First-principles data

At the r2SCAN-D4/SMD//B3LYP-D4 level, HO2⁻-mediated Si–H bond oxidation of the Si model cluster Si(SiH3)3–H in water (additional explicit waters: none, etchant: 1 mol/L, oxidation mechanism: stepwise) (remark: this method missed its lab check; the change with temperature is unreliable; B3LYP-D4 and ωB97M-V disagree, so the saddle may be misplaced; with so few waters the barrier may be far off) shows a log10 of the per-bond transition state theory rate in s⁻¹ at 80 °C in 1 M etchant of 8.5.
At the r2SCAN-D4/SMD//B3LYP-D4 level, OH⁻ attack on an In(OH)2(H2O)-AsH2 cluster representing InAs with In–As bond rupture in aqueous medium (no further explicit waters, etchant at 1 mol/L, hydrolysis) (remark: this method missed its lab check; the change with temperature is unreliable; the metal has fewer neighbors than in many solids, so may react far more easily than its film; the metal may hold too few waters; with so few waters the barrier may be far off; ωB97M-V's barriers on metals are below measured ones) shows a log10 of the per-bond transition state theory rate in s⁻¹ at 80 °C in 1 M etchant of -2.2.
At the ωB97M-V/C-PCM//B3LYP-D4 level, the aqueous cleavage of the Si-O bond of SiF-O at a bridgehead of the cage Si(OSiH2O)3SiH (a cluster model of SiO2) by F⁻ (3 added explicit waters, c(etchant) = 1 mol/L, along the associative path) (remark: this method missed its lab check; the change with temperature is unreliable) shows a log10 of the per-bond transition state theory rate in s⁻¹ at 80 °C in 1 M etchant of 4.0.
At the LC-ωPBE-D3(BJ)/SMD//B3LYP-D4 level, the aqueous oxidation of the Ge-Sn bond of GeH2(OH)-SnH3 (a cluster model of GeSn) by peracetic acid (3 further explicit waters, etchant at 1 mol/L, one-step oxidation) (remark: this method missed its lab check; the change with temperature is unreliable) shows a log10 of the per-bond transition state theory rate in s⁻¹ at 80 °C in 1 M etchant of -8.0.
According to r2SCAN-D4/SMD//B3LYP-D4, the aqueous cleavage of the Si-H bond in SiH2(NH2)-H (cluster model of H-rich nitride or polysilazane) by HF2⁻ (3 added explicit waters, c(etchant) = 1 mol/L, along the associative path) (remark: this method missed its lab check; the change with temperature is unreliable; probably overstates the barrier, as another protonated group would leave first) has a log10 of the per-bond transition state theory rate in s⁻¹ at 80 °C in 1 M etchant of 4.2.
At the ωB97M-V/SMD//B3LYP-D4 level, HF-mediated In–P bond scission in the InP model cluster In(OH)2(H2O)-PH2 in water (without additional explicit water molecules, etchant 1 mol L⁻¹, route in which the metal binds the incoming group first) (remark: this method missed its lab check; the metal has fewer neighbors than in many solids, so may react far more easily than its film; the metal may hold too few waters; ωB97M-V's barriers on metals are below measured ones) shows a log10 of the per-bond transition state theory rate in s⁻¹ at 25 °C in 1 M etchant of -6.5.
According to PBE0-D3(BJ)/SMD//B3LYP-D4, the aqueous cleavage of the Si-O bond of SiF3-OSi(OH)3 (a cluster model of SiO2) by acid hydrolysis with H3O⁺ (6 further explicit waters, etchant at 1 mol/L, associative path) (remark: this method missed its lab check; the change with temperature is unreliable; probably too high, as the hydronium must stay beside the bond) has a log10 of the per-bond transition state theory rate in s⁻¹ at 80 °C in 1 M etchant of 4.7 and a log10 of the per-bond transition state theory rate in s⁻¹ at 160 °C in 1 M etchant of 4.2.
At the ωB97M-V/SMD//B3LYP-D4 level, NH3-facilitated water attack on cluster-modeled Ta2O5 (TaO(OH)2-OTaO(OH)2) with Ta-O bond rupture in an aqueous medium (3 more waters included explicitly, 1 mol dm⁻³ etchant, proceeds by hydrolysis) (remark: this method missed its lab check; the change with temperature is unreliable; rough, as its top isn't a saddle; the metal has fewer neighbors than in many solids, so may react far more easily than its film; the metal may hold too few waters; ωB97M-V's barriers on metals are below measured ones; forms with a further bridge, which can be much lower, were left out) shows a log10 of the per-bond transition state theory rate in s⁻¹ at 80 °C in 1 M etchant of 2.9.
According to r2SCAN-D4/SMD//B3LYP-D4, the Si-N cleavage reaction in silicon nitride wet etching by aqueous HF2⁻ (model cluster SiF3-N(SiH3)2) (1 explicit waters beyond the reactants, c(etchant) = 1 mol/L, associative) (remark: this method missed its lab check; the change with temperature is unreliable; with so few waters the barrier may be far off; ωB97M-V's Si-N barriers are far below those from measured etch rates) has a log10 of the per-bond transition state theory rate in s⁻¹ at 80 °C in 1 M etchant of 6.2.
At the r2SCAN-D4/SMD//B3LYP-D4 level, zirconium–oxygen bond rupture by the combined action of HF and H3O⁺ in water for the Zr(OH)3–OSi(OH)3 cluster representing zirconium silicate (with 3 extra waters treated explicitly, 1 mol L⁻¹ preassembled etchant, metal first coordinates the incoming group) (remark: this method missed its lab check; the change with temperature is unreliable; the metal has fewer neighbors than in many solids, so may react far more easily than its film; the metal may hold too few waters; ωB97M-V's barriers on metals are below measured ones; forms with a further bridge, which can be much lower, were left out) shows a log₁₀(k_TST/s⁻¹) per bond (80 °C, [preassociated etchant] = 1 M) of 4.9.
At the r2SCAN-D4/SMD//B3LYP-D4 level, the aqueous cleavage of the Si-O bond of SiF3-OSi(OH)3 (a cluster model of SiO2) by HF2⁻ (6 further explicit waters, etchant at 1 mol/L, associative path) (remark: this method missed its lab check; the change with temperature is unreliable) shows a log10 of the per-bond transition state theory rate in s⁻¹ at 80 °C in 1 M etchant of 8.6.
According to ωB97M-V/C-PCM//B3LYP-D4, aqueous H2O2/F⁻ oxidation of the Ge-Si bond in a GeH(OH)2-SiH3 cluster representing SiGe (stepwise oxidation mechanism, with 3 additional explicit waters, etchant as a preformed complex at 1 M) (remark: this method missed its lab check; the change with temperature is unreliable; ωB97M-V's barriers for Ge and SiGe are far above those from measured etch rates) has a log₁₀(k_TST/s⁻¹) per bond (80 °C, [preassociated etchant] = 1 M) of 2.9.